Calculated properties

In7GaP3As5 in P1, neutral As vacancy (site 3 of 5), 32-atom cell, from the pure elements by OFR2 (remark: doubtful: it includes the strain energy of another functional's geometry) -> defect formation energy 2.69 eV
AlAs4Ga7P4 in R3m, neutral As monovacancy (site 1 of 4), supercell size: 48 atoms, reference: pure elements by r2SCAN (remark: doubtful) -> defect formation energy 3.67 eV
CuIn5S4Se4 in P-42m, neutral S-on-Se antisite, 28-atom cell, from the pure elements by r2SCAN -> defect formation energy -0.11 eV
S2SiTe3Y6 in C2/m, neutral Y monovacancy (site 2 of 2), supercell size: 36 atoms, reference: pure elements by HSE06 (remark: doubtful: it includes the strain energy of another functional's geometry) -> defect formation energy 2.14 eV
Hf10PtSb5 in C2, neutral Hf monovacancy (6-fold site), supercell size: 32 atoms, reference: pure elements by TM (remark: doubtful: it includes the strain energy of another functional's geometry) -> defect formation energy 2.15 eV
Cu3In4Ni5 in P2/m, neutral Cu monovacancy (next to 4 In and 8 Ni), supercell size: 24 atoms, reference: pure elements by r2SCAN-L (remark: doubtful: it includes the strain energy of another functional's geometry) -> defect formation energy 0.96 eV
Zr6AgIn in Pm-3, neutral Zr vacancy, 32-atom cell, from the pure elements by LDA (remark: doubtful: it includes the strain energy of another functional's geometry) -> defect formation energy 3.00 eV
Ba5Ga5Sn in P-6m2, neutral Sn-on-Ga antisite (4-fold site), 33-atom cell, from the pure elements by PBEsol -> defect formation energy -0.14 eV